DFT results

LuTaO4 [P2/c], (001) surface, 5.2 Å film
functional: MACE-MPA-0 (machine-learned potential)
surface energy σ: 1.2 J m-2